Simulation summary

r2SCAN+rVV10//rev-vdW-DF2 gives the formation of 2 O* from surface-bound O2 on the (111) facet of Ir with 1.2 Cp rings per nm² already adsorbed (lateral cell area: 1.61 nm²) (remark: the same calculation in rev-vdW-DF2 missed its lab check on clean surfaces' barriers) an activation barrier from the adsorbed reactant of 0.21 eV and a reverse activation barrier from the separately adsorbed products of 2.68 eV.

r2SCAN+rVV10//rev-vdW-DF2 gives the reaction Al(C2H5)2* + Ti(CH3)Cl3* → Al(C2H5)2Cl* + Ti(CH3)Cl2* on the Al-terminated Al3Ti(110) surface (remark: the same calculation in rev-vdW-DF2 missed its lab check; may include the slab's own magnetism; further bonds break past the saddle) an activation barrier from the separately adsorbed reactants of 0.53 eV.

r2SCAN with HSE06 band edges gives the point defect Rh_La in rhombohedral LaAlO3 a zero phonon line (electron capture at charge 0) of 2.67 eV, a relaxation energy (electron capture at charge 0) of 1.28 eV, a mean phonon energy (electron capture at charge 0) of 78 meV, a lower bound on the Huang Rhys factor (electron capture at charge 0) of 16.3, a classical barrier to nonradiative capture (electron capture at charge 0) of 0.38 eV and an emission width at 300 K (electron capture at charge 0) of 0.78 eV.

harmonic transition-state theory on optB88-vdW//rev-vdW-DF2 gives the reaction CoH(PF3)4* → CoH(PF3)3* + PF3* on Co/Si-terminated CoSi(100) precovered with 10.2 H per nm² (1.56 nm² cell) (remark: the same calculation in rev-vdW-DF2 missed its lab check on clean surfaces' barriers; only an estimate, as no saddle converged; may be too fast, as any rise to the separated fragments isn't counted) a log10 of the forward rate constant in s⁻¹ (200 °C) of -12.2, a log10 of the forward rate constant in s⁻¹ (300 °C) of -8.1, a log10 of the forward rate constant in s⁻¹ (400 °C) of -5.3 and a log10 of the reaction probability per collision from the gas (300 °C, if the layer doesn't block it) of -19.2.

rev-vdW-DF2 predicts that the band of the Si-O stretch of O bonded to Hf and Si (mixed with the antisymmetric Hf-O stretch of O bonded to Hf and Si; the lower in wavenumber of 2 such; one mode per cell) at the reacting site after the step (O)2HfCl2* + H2O → (O)2HfCl(OH)* + HCl (earlier: HfCl4 binds at O-H and loses Cl as HCl, then the grafted group loses Cl as HCl to another O-H) on amorphous SiO2 surface model (OH coverage = 4.1 nm⁻²) (A_cell = 1.5 nm²) (remark: such values missed their lab check in r2SCAN+rVV10; one small patch, and a learned potential made the glass; the product may have lower forms) has a harmonic wavenumber of 995 cm-1.

RPBE//r2SCAN+rVV10 gives the reaction Hf* + F* + Hdmae(g) → Hf(dmae)* + HF(g) (dmae = 2-dimethylaminoethoxide) at a top Hf atom (originally bonded to 6 F; already out on the surface, 6.3 Å from its lattice site) on fluorinated monoclinic HfO2(-111), with 18.3 F per nm² (in a rebuilt form of the surface, 1.31 nm² cell) (remark: not checked against measurements; the surface has many rebuilt forms, and lower ones may exist; the surface is metastable, as it has a lower form) a reaction energy of the ligand's uptake of 1.34 eV.

HSE gives an As vacancy near the interface of Al2O3 on an As-terminated In0.5Ga0.5As(001) surface (1.1 Å into the In0.5Ga0.5As from interface 1, the upper As-terminated (001) face of In0.5Ga0.5As against Al2O3, at a site bonded to 1 Al + 1 Ga + 1 In) (remark: one site in one model; a charge may be bound only by the small cell; this method missed its lab check) an isotropic In-115 hyperfine coupling of the atom with the most spin (charge state 0) of 2375.0 MHz.

PBEsol ΔSCF on r2SCAN+rVV10 geometries gives a surface Si atom (bonded to 4 N, and to N of the adsorbate; 1.5 Å below the adsorbate-free surface's top heavy atom) beside intact adsorbed NH3 on amorphous Si3N4 with 4.3 F and 4.3 NH per nm² (coverage 0.86 per nm²) (remark: its lab check passed, but had no case like this; one small patch, and a learned potential made the glass; the surface is metastable, as it has a lower form) a core-level Si 2p3/2 binding energy (from the vacuum level of the adsorbate-free surface, calibrated to one measured line) of 107.01 eV and a core-level Si 2p3/2 binding-energy shift (relative to the substrate's own line) of 0.15 eV.

HISS predicts that the (Pt_Si–B_Si) defect complex in Si-I (total spin moment of 0 μB in the +1 charge state and 1 μB in the 0 charge state) (remark: such barriers missed their lab check, and real ones can be far lower) has a Marcus capture barrier (electron capture at charge +1) of 2.37 eV, a classical capture barrier from the configuration-coordinate curves (hole capture at charge 0) of 0.28 eV and a Marcus capture barrier (hole capture at charge 0) of 0.17 eV.

DD-r2SCAN gives the (H_i–Ca_Al) defect complex in wurtzite AlN (P6_3mc, #186) (total spin moment of 1 μB in the -1 charge state and 0 μB in the -2 charge state) (remark: one charge is never the lowest (negative U); the pair isn't bound at some charges) a transition level above valence band (-1/-2) of 3.31 eV and a transition level below conduction band (-1/-2) of 3.34 eV.

r2SCAN+rVV10 gives a free-standing TiO2(110) thin film (rutile, P42/mnm, 6 cation layers) ((2×1) surface supercell, unpassivated, 2 La_Ti + 1 V_O per 38 Å², dopants in the central layers) (remark: not checked against measurements; the k-mesh can miss a band edge) an ionisation energy (face with the higher vacuum level) of 7.89 eV, an ionisation energy (face with the lower vacuum level) of 7.36 eV, an electron affinity (face with the higher vacuum level) of 5.72 eV, an electron affinity (face with the lower vacuum level) of 5.19 eV and a calculated band gap (counting any surface states) of 2.17 eV.

harmonic transition-state theory on optB88-vdW//rev-vdW-DF2 gives the reaction H2* + I* → HI* + H* on Al/Sc-terminated Al3Sc(111) precovered with 6.0 I per nm² (1.16 nm² cell) (remark: the same calculation in rev-vdW-DF2 missed its lab check on clean surfaces' barriers; the barrier may be too high, as the path starts above the reactants' lowest state) a log10 of the forward rate constant in s⁻¹ (200 °C, per site at unit coverages) of -1.7, a log10 of the forward rate constant in s⁻¹ (300 °C, per site at unit coverages) of 0.2, a log10 of the forward rate constant in s⁻¹ (400 °C, per site at unit coverages) of 1.5 and a log10 of the backward rate constant in s⁻¹ (300 °C, per site at unit coverages) of 7.5.